DFT results

compound & case & functional & remark & adsorption-induced deformation energy of the surface [eV] & adsorbate deformation energy [eV] & adsorbate-surface interaction energy E$_{int}$ at the adsorbed geometry [eV] & ΔE$_c$,nl on adsorption (nonlocal dispersion term) [eV] \\
\hline
AlEt3 adsorbed on Si(100)-(2×1), with one F on each dimer atom & coverage 0.85 per nm², intact & r²SCAN+rVV10 & at best metastable, as a reacted form is lower in r2SCAN+rVV10 & 0.09 & 0.13 & -0.96 & -0.47 \\
InMe3 adsorbed on AlN(0001), with OH on three in four of the top Al atoms and H2O on the rest & coverage 1.00 per nm², intact & r²SCAN+rVV10 & the slab has an unscreened polarization field; the surface is metastable, as it has a lower form; a bond of the surface opens & 0.20 & 0.19 & -1.41 & -0.37 \\